Computed values

We ran DFT (r2SCAN) on NiMn2Ti3Sb3 in #44 and found that its density is 6.77 g/cm³, its energy above competing phases is 45 meV/atom, its cohesive energy is 4.07 eV/atom and its states at Fermi level is 0.35 per eV per atom.
We ran DFT (r2SCAN) on the (121) face of orthorhombic LuLaO3 and found that its surface energy is 1.2 J/m².
When WOs3 in P63/mmc is calculated with r²SCAN, Reuss's bound at 300 K, the Reuss bulk modulus at 300 K by r2SCAN is 388.4 GPa.
When Mg2Si5N8 in #9 is calculated with DFT (r2SCAN), the density is 2.97 g/cm³, the energy above competing phases is 56 meV/atom and the cohesive energy is 5.61 eV/atom.
We ran hybrid DFT (HSE06) on half-Heusler ScNiSb in F-43m and found that its volume is 19 Å³ per atom.
We ran DFT (r2SCAN) on Ag2ZnIn2S5 in Cm and found that its shear modulus is 18 GPa and its Young's modulus is 50 GPa.
When NbTiCrO6 in #113 is calculated with PBEsol+U, of the electrons alone, at long wavelengths, the birefringence is 0.169 and the refractive index is 2.683.
When BeAl2SiN4 in Pc is calculated with DFT (r2SCAN), the formation energy is -1.5 eV per atom.